Simulation summary

## BaTiAs2O8 (space group C2/m)
GGA-PBEsol results
volume: 15 Å³ per atom

## SrCuAs (space group P-6m2)
BEEF-vdW results
volume: 23 Å³ per atom

## LaPdGe2Si (space group I4mm), +1% biaxial strain in the (100) plane
OFR2 results
volume: 19 Å³ per atom

## Sn5S2Se3 (space group I4/mmm)
r²SCAN results
volume: 26 Å³ per atom

## WRh (space group Pmma)
PET-OMAD-S (machine-learned potential) results
volume: 14 Å³ per atom

## In2Ga2AsP3 (space group P3m1)
PET-OMAD-S (machine-learned potential) results
volume: 23 Å³ per atom

## pyrite-type MgSe2 (space group Pa-3)
DFT-LDA results
volume: 21 Å³ per atom

## Cs2Mg2SbBi (space group P4mm)
optPBE-vdW results
volume: 38 Å³ per atom

## Cs2LiRhF6 (space group P-3m1)
optB88-vdW results
volume: 17 Å³ per atom

## IrPt5Ni3 (space group P31m)
r²SCAN+rVV10 results
volume: 14 Å³ per atom

## W6PtAl (space group Pm-3)
DFT-LDA results
volume: 15 Å³ per atom

## MgFe2O3 (space group C2/m), at 1.5 GPa
r²SCAN+rVV10 results
remark: not the ground state
volume: 10 Å³ per atom

## WAlC2 (space group P3m1)
PET-OMat-S (machine-learned potential) results
volume: 13 Å³ per atom

## Ta4NiCo (space group I422), +1% uniaxial strain along [001]
EAM (force field) results
volume: 16 Å³ per atom

## Mo4ZnGeC2 (space group P-6m2)
TM results
volume: 13 Å³ per atom

## Hf4RhZn (space group P4/mmm), +3% biaxial strain in the (001) plane
optB86b-vdW results
volume: 19 Å³ per atom

## ordered In3Se0.5S1.5 (space group Pm)
N12 results
volume: 25 Å³ per atom

## LiH2I (space group P2_1/m)
r²SCAN+D3(BJ) results
volume: 19 Å³ per atom

## HfZrSe2Te2 (space group Pm)
BEEF-vdW results
volume: 30 Å³ per atom

## Y2N (space group R-3m)
HSE results
volume: 21 Å³ per atom

## Zn2GeSiSbP3 (space group P1)
r²SCAN results
volume: 21 Å³ per atom

## La2MgZnN (space group P4/mmm), at 3 GPa
SevenNet-l3i5 (machine-learned potential) results
volume: 22 Å³ per atom

## SrCaTi2SnO8 (space group Cm)
Hartree-Fock results
volume: 14 Å³ per atom

## TiNbTa4 (space group F-43m)
HSE results
volume: 19 Å³ per atom

## ordered Sn0.5Ge0.5 (space group F-43m), -0.75% biaxial strain in the (110) plane
PET-MAD-S 1.6 (machine-learned potential) results
volume: 29 Å³ per atom

## Cd2HgSe3 (space group Cm)
PET-OMAD-S (machine-learned potential) results
volume: 28 Å³ per atom

## Mg2Zn2SeTe3 (space group P-4m2)
DFT-LDA results
volume: 28 Å³ per atom

## Ba4Hf3O10 (space group I4/mmm)
MACE-MPA-0+D3(BJ) (machine-learned potential) results
volume: 16 Å³ per atom

## BeCuSb (space group R-3m)
r²SCAN results
volume: 17 Å³ per atom

## ZrRuAg2 (space group I4/mmm)
r²SCAN results
volume: 17 Å³ per atom

## YHBr2 (space group P6_3/mmc)
DFT-LDA results
volume: 21 Å³ per atom

## BaHfRhP2 (space group F222)
r²SCAN-L results
volume: 22 Å³ per atom